First-principles data

formula & method & molybdenum-fluorine distance in the activated complex (bond being broken) [angstrom] & F···Al distance in the TS geometry (bond making) [angstrom] & imaginary frequency of the transition state (magnitude, rigid slab) [cm⁻¹] & net Bader charge of the adsorbate at the transition state [e] & ZPE correction to the forward barrier [eV] \\
\hline
the reaction MoOF4* + AlH2* → MoOF3* + AlH2F* on Mo(110) & rev-vdW-DF2 & 2.24 & 2.52 & 89 & -1.92 & -0.01 \\